crystal; space group; system; theory; remark; result
amorphous In-Ga-O with In:Ga = 1:5; -; "In atom (neighbours O at 2.08, 2.11, 2.15, 2.19 and 2.44 Å; nearest metal Ga at 3.15 Å; 4.59 Å from the defect) at an O vacancy (charge +1; the missing O was bonded to 4 Ga; nearest metals Ga at 1.9 Å, Ga at 2.1 Å, Ga at 2.4 Å, Ga at 2.4 Å and Ga at 3.2 Å)"; DFT-r2SCAN; "not checked against measurements; a learned potential made the glass; this method's Ga and In couplings were 30 to 70% too small in two measured radicals; the isotropic part lacks core polarization; this form is never the stable one in HSE06"; "¹¹⁵In isotropic hyperfine coupling constant 253 MHz; principal ¹¹⁵In hyperfine coupling constant of least magnitude 249 MHz; second-strongest principal hyperfine coupling to the indium-115 nucleus 249 MHz; principal value of A(¹¹⁵In) with the largest magnitude 261 MHz"
a Ga dangling bond (backed by three N) near the interface of SiO2 on the polar faces of GaN; -; 0.7 Å into the GaN from interface 1, the Ga face, (0001), of GaN against SiO2, total charge 0, reaction: Ga-H + HF → Ga-F + H2; DFT-r2SCAN; "one path at one site in one model; the H2 is bound to the site; an end point may not be fully relaxed; more than one step, with one saddle converged; not checked against measurements"; transition-state energy relative to the isolated neutral passivated site and gas-phase HF 0.07 eV
Cl_O in a-Ga2O3; -; -; HSE06 (relaxed in HSE06); "a learned potential made the glass; not checked against measurements"; "intersite standard deviation of the energy change on filling the oxygen vacancy (per ½Cl2 consumed, vacant site charge 0, filled site charge +1, ε_F at the CBM) 0.57 eV; intersite standard deviation of the energy change on filling the oxygen vacancy (per ½Cl2 consumed, vacant site charge +2, filled site charge +1, ε_F at the CBM) 0.97 eV"
Ruddlesden-Popper phase Sr4Ti3O10; -; (001) film at +3% biaxial strain, space group Aea2, the ideal Ruddlesden-Popper cell's axes a ≤ b, single domain at 0 K and fixed strain; r2SCAN+rVV10 with PBEsol's Born charges and ε∞; "this method missed its lab check; the Ruddlesden-Popper cell can't hold tilts that may lower it; the cell is polar, so this may be a frozen ferroelectric's response"; "out-of-plane differential permittivity averaged over fields from −1 to +1 MV/cm 25.9; induced out-of-plane polarisation at a field of 1 MV/cm 2.21 μC/cm²; stored energy density at an out-of-plane field of 1 MV/cm 1.10 J/cm³"
(011) surface of antipolar orthorhombic (Pbca) ZrO2; -; long axis a, with water at a chemical potential of -1.5 eV from a free molecule's energy at 0 K, lowest termination found; r2SCAN+rVV10; this method missed its lab check; surface energy 1.65 J/m²
clean Ru(10-10); -; reaction H2 → H* + H*, surface cell area 0.92 nm², p = 10 Pa; transition-state theory on rev-vdW-DF2//r2SCAN+rVV10; "r2SCAN+rVV10 missed its lab check on barriers; assumes that the H is carried off; its electronic state is in doubt; no saddle was found; r2SCAN+rVV10's magnetism here may be an artefact; the adsorbed molecule has a nearly broken bond"; "log10 of the site-normalised net rate (s⁻¹) at 150 °C, parallel reactions not considered 5.3; log10 of the site-normalised net rate (s⁻¹) at 250 °C, parallel reactions not considered 5.2; log10 of the site-normalised net rate (s⁻¹) at 350 °C, parallel reactions not considered 5.2; log10 of the site-normalised net rate (s⁻¹) at 450 °C, parallel reactions not considered 5.1"
monoclinic (P21/c) ZrO2 with La on 3.12% and Y on 3.12% of cation sites and compensating vacancies on 1.56% of O sites; -; fully relaxed, single Zr30LaYO63 SQS; r2SCAN+rVV10; not checked against measurements; "smallest pseudocubic lattice constant 5.148 Å; intermediate pseudocubic lattice constant 5.255 Å; long-axis lattice parameter of the pseudocubic cell 5.307 Å"
alpha-quartz SiO2; P3221; Mg on Si's site next to P on Si's site, charge 0, spin 1/2, about C1 symmetry, nucleus: O with 1 Si at 1.58 Å and 1 Mg at 1.86 Å, 2.81 Å from the atom with the most spin; DFT-HSE06; HSE06, which gave the structure, may spread the hole too far; site-projected net spin of p character (PAW sphere) 0.118 electrons
pair of neutral Mo and Ba atoms in vacuum; -; lowest electronic state found, relative to the separated-atom limit; scalar-relativistic PBE0; not checked against measurements; "interatomic potential energy U(r) at r = 0.8 Å 649.1 eV; interatomic potential energy U(r) at r = 0.9 Å 413.4 eV; interatomic potential energy U(r) at r = 1 Å 269.9 eV; interatomic potential energy U(r) at r = 1.1 Å 176.3 eV; interatomic potential energy U(r) at r = 1.2 Å 116.7 eV; interatomic potential energy U(r) at r = 1.3 Å 76.70 eV"
H-covered GaP(001)-2×2; -; reaction GaCH3(g) + H* → GaH(CH3)* (insertion in a surface bond) at a surface P atom, one H on each dimer, 1.18 nm² cell; ωB97M-V//r2SCAN+rVV10; not checked against measurements; "adsorption energy before reaction (negative if bound) -0.50 eV; energy of the product relative to the separated reactants -1.48 eV"
one Re atom on free-standing monolayer 1H-MoS2 with two S vacancies, one in each face and as close as they can be; -; -; r2SCAN+rVV10; "this method missed its lab check; a second code binds it more weakly"; "E_bind at the most favourable binding site, free-atom reference, positive when bound 4.48 eV; transition-state energy relative to the isolated atom, for passage through the sheet -2.18 eV"
P42/nmc-phase HfO2 with 12.5% Gd and 6.25% Ti cation substitution, compensated by vacancies on 3.12% of the O sites; -; fully relaxed, single Hf26Gd4Ti2O62 SQS; r2SCAN+rVV10; "this method missed its lab check; the tetragonal cell is distorted, and is tetragonal only on average; nearer to cubic than to tetragonal"; "mean static relative permittivity at constant strain 23.6; smallest principal static relative permittivity, strain-clamped 20.5; ε_2^S (static, ε_1^S ≤ ε_2^S ≤ ε_3^S, principal values) 24.8; largest principal static ε_r at constant strain 25.6"
thermal-mode ALD of RhAl, step 1 RhF6, step 2 AlI3, step 3 H2, on the RhAl(110) growth surface with both Al and Rh in the terminating layer; -; doses: 10 Pa for 2 s then 100 Pa for 10 s then 100 Pa for 10 s, with 5 s purges; a mean-field microkinetic model on rev-vdW-DF2 (worse than guessing on published processes); "this model missed its lab check; saturation is unsure, as dense layers rebuild the surface; rests on which adsorbates are assumed to crowd each other; the precursor may go on decomposing, so the real window may end far lower; the film may be impure; by-products leave only because the model's crowding weakens their binding; the window has gaps; a dose's limit may be the assumed depth at some temperatures; near this end, a gap in growth may be false, as a full layer can jam in the model"; ALD window start temperature (temperature scan 50 to 400 °C) 175 °C
dissociation of H from adsorbed AlH2(N(CH3)3), leaving AlH(N(CH3)3)* with H* also adsorbed, on the Al-terminated (100) facet of RuAl; -; -; rev-vdW-DF2; this method puts whole depositions too far uphill; energy of reaction with all species adsorbed separately 0.66 eV
amorphous InGaZnO4; -; "Ga atom (neighbours O at 1.81, 1.84 and 1.88 Å; H at 1.59 Å; nearest metal Ga at 2.81 Å; 1.59 Å from the defect) at interstitial H (charge -1; as H on metal; nearest metals Ga at 1.6 Å, Ga at 2.1 Å, Zn at 3.3 Å, In at 3.3 Å and Ga at 3.3 Å)"; r2SCAN ΔSCF; "not checked against measurements; a learned potential made the glass; usually not the lowest form at this charge; without the cell's charged background, about 0.2 eV higher per unit of positive charge"; Ga 2p BE shift vs. mean Ga BE of the defect-free film -0.39 eV
gaseous Co(SiH3)(CO)⁻; -; doublet, anion of: carbonyl(silyl)cobalt; ωB97X-D3(BJ); -; "Hirshfeld charge on Co -0.18 e; Hirshfeld charge of the silyl group -0.46 e; sum of Hirshfeld atomic charges over the CO ligand -0.35 e; Co Hirshfeld spin population 1.34; Hirshfeld spin population of the silyl group 0.00; Hirshfeld fragment spin population ρ_spin of the carbonyl ligand -0.34"
a single C adatom on Al(111); -; -; r2SCAN+rVV10; this method missed its lab check on barriers; hopping diffusion barrier E_hop along the lowest-barrier direction 0.622 eV
hafnon (hafnium silicate); -; Al_{Si} center, net spin moment: 1 μB for charge 0, 0 μB for charge -1; DD-r2SCAN; the same atoms are lower as another defect; "configuration-coordinate difference ΔQ between the q = 0 and q = -1 equilibrium geometries 3.13 amu^½ Å; largest single-atom relaxation between charge states 0 and -1 0.19 Å"
Ruddlesden-Popper Sr4Ti3O10 in which La occupies 1 of the Sr sites and Al occupies 1 of the Ti sites in each 2-formula-unit cell; -; lowest arrangement found, stress-free, space group C2, the ideal Ruddlesden-Popper cell's axes a ≤ b; DFT (LDA); the same calculation in PBEsol on the r2SCAN+rVV10 structure missed its lab check; "optical dielectric constant ε_opt (E ∥ a) 5.52; clamped-ion permittivity along the b axis 5.43; high-frequency dielectric constant along c 5.26"
Ag at the Cu(111)/bcc Ta(110) coincidence interface; -; areal solute density 1/0.78 nm⁻², commensurate 14:10 surface cells, θ = 10.2°, ε(Ta) = 3.1%, -2.7%; RPBE; "not checked against measurements; an idealized interface, with no sites tried inside the Ta"; min E_seg vs. substitutional solute in bulk Cu (E_seg < 0: segregation favored) -0.23 eV
antipolar orthorhombic (Pbca) ZrO2 with Ti on 6.25% of the cation sites; -; clamped to the polar phase's (001) plane at +1% biaxial strain, in its own lowest orientation, one quasi-random Zr30Ti2O64 cell; HSE06 on r2SCAN+rVV10 geometries; not checked against measurements; energy relative to the polar orthorhombic Pca2_1 film 4.6 meV per formula unit
(111) facet of MgO, hydroxylated to 13.1 bridging OH per nm²; -; "Cl atom (in ClMoO2; bonded to Mo; accepting an H bond from O) of the adsorbed product of the step O-H* + MoO2Cl2 → O-MoO2Cl* + HCl, adsorbed at a surface density of 1.09 × 10¹⁴ per cm²"; r2SCAN on r2SCAN+rVV10 geometries; the product may have lower forms; "initial-state Bader charge of Cl (no core hole) -0.64 e; Bader charge on Cl in the core-hole state, including the charge of the hole 0.06 e; change in adsorbate Bader electron population from the ground state to the core-hole state (overestimates electron transfer) 0.25"
Si (silicon); -; Ge_{i} center, charge +2, atom: Si with 4 Si at 2.35 to 2.45 Å and 1 Ge at 2.50 Å, 2.5 Å from the defect; HSE06 ΔSCF on r2SCAN geometries; "such values missed their lab check; one k-point can split like atoms by about 0.3 eV; the frozen core may make Si's shifts 10 to 20% too large"; Si 2p core-level shift relative to the perfect crystal 1.06 eV
HCl/TaC(100), clean surface; -; coverage 0.78 per nm², reacted: split into Cl (on Ta) and H (on Ta), 1 Cl-H bond opened; vdW-DF2; "the same calculation in r2SCAN+rVV10 missed its lab check; other products may be lower"; reaction energy for chemisorption from the gas, with reaction at the surface (negative = exothermic) -1.81 eV
carbon interstitial (C_i) in the vicinity of the SiO2–4H-SiC(1-100) interface; -; 0.9 Å into the 4H-SiC from interface 1, bonded to 3 C at charge +2, bonded to 3 C + 1 Si at charge -4; DFT-r2SCAN; "one site in one model; includes a wider rearrangement of the stack; the defect moves or rebonds away from this site; not converged with the cell's size; an unsure charge correction; the same calculation in HSE06 missed its lab check"; "effective correlation energy U_eff at charge state -1 -1.60 eV; effective correlation energy U_eff at charge state -2 1.38 eV; effective correlation energy U_eff at charge state -3 0.50 eV"
gas-phase addition of BH3 to RuO4 to form RuH(O)3(BH2O); -; -; ωB97X-D3(BJ) (ωB97X-V for some structures); spin-contaminated; "TS entropy at 298 K and 1 bar relative to separated reactants (singlet pathway, step 2 of 2) -127.9 J/(mol K); zero-point correction to the barrier measured from the separated reactants for step 2 of 2 on the singlet pathway 4.9 kJ/mol"
monoclinic HfO2; P21/c; interstitial Mo, charge +3, spin 1/2, about C1 symmetry, nucleus: Mo with 7 O at 2.03 to 2.29 Å and 1 Hf at 2.50 Å, part of the defect and with the most spin; PBEsol on HSE06 geometries; -; local spin population from Voronoi analysis 0.617 electrons
Ni(C2H5)Cl* → Ni(C2H4)Cl* + H* on Al/Ni-terminated NiAl(110); -; -; optB88-vdW//rev-vdW-DF2; "the same calculation in rev-vdW-DF2 missed its lab check; the barrier may be too low, as DFT didn't follow the whole path"; activation energy from the adsorbed reactant 0.53 eV
an O vacancy near the interface of SiO2 on Si(001) (model 2); -; 1.4 Å into the Si from interface 1, total charge +1, reaction: Si-H-Si → Si-Si + H on a nearby anion; r2SCAN + transition-state theory with a kT/h prefactor; "one path at one site in one model; not checked against measurements"; "log10(k_forward [s⁻¹]), ZPE included, at 125 °C -7.7; log10(k_forward [s⁻¹]), ZPE included, at 400 °C 0.9; log10 k_r (s⁻¹, ZPE-corrected, T = 125 °C) 2.3; log10 k_r (s⁻¹, ZPE-corrected, T = 400 °C) 6.9"
an isolated pair of neutral Ca and Lu atoms; -; lowest electronic state found, relative to the separate atoms; scalar-relativistic PBE0; not checked against measurements; "interatomic potential energy U(r) at r = 0.7 Å 589.3 eV; interatomic potential energy U(r) at r = 0.8 Å 354.8 eV; interatomic potential energy U(r) at r = 0.9 Å 219.0 eV; interatomic potential energy U(r) at r = 1 Å 139.8 eV; interatomic potential energy U(r) at r = 1.1 Å 91.49 eV; interatomic potential energy U(r) at r = 1.2 Å 61.36 eV"
gas-phase reaction HfCl4 + Si(OSiH3)3 → HfCl3 + SiCl(OSiH3)3; -; "second reactant: a molecular model of an E′ centre, which is a threefold Si with an unpaired electron; surface modeled: silica"; transition-state theory with Eckart tunneling on r2SCAN-D4//ωB97X-D3(BJ); "not checked against measurements; another of the model's groups binds in the highest saddle, which may lie too low; overstated, as the saddle lies below the reactants; strong spin-orbit coupling is left out"; "log10 k_HPL at 100 °C (k in cm³/molecule/s) -14.9; log10 k_HPL at 200 °C (k in cm³/molecule/s) -15.2; log10 k_HPL at 300 °C (k in cm³/molecule/s) -15.3; log10 k_HPL at 400 °C (k in cm³/molecule/s) -15.4"
bare tungsten(110) versus amorphous SiO2, OH coverage 4.1 nm⁻²; -; "initial uptake of WCl5 after the inhibitor bis(dimethylamino)dimethylsilane (100 Pa; a full layer wherever it stays), gas-phase precursor at a pressure of 10 Pa"; transition-state theory on rev-vdW-DF2//r2SCAN+rVV10 (no better than guessing on published processes); "this method missed its lab check on sticking probabilities; first steps on ideal surfaces, not a film's selectivity; one patch of a glass that a learned potential made; the slab has a lower form; this approach missed its lab check on selectivity; uptake on W(110) is rough"; log10 of the uptake selectivity for W(110) over SiO2 (ratio of rates) at 250 °C 7.2